{"formula": "amorphous SiO2 surface with an OH density of 4.1 nm⁻²", "case": "full inhibitor layer of (3-aminopropyl)triethoxysilane (bound by APTES + H* → SiC7H18NO2* + C2H6O), lateral cell area 1.45 nm², 1.4 molecules per square nanometre", "xc": "r2SCAN+rVV10", "remark": "one patch of a glass that a learned potential made; the slab has a lower form", "mean interatomic distance of the Si-O bonds to the surface [Å]": 1.64, "mean Bader charge of the largest adsorbed fragment of a molecule [e]": 0.95, "difference in cell dipole moment, inhibited minus uninhibited surface (positive if its positive end points outward) [e Å]": 0.56}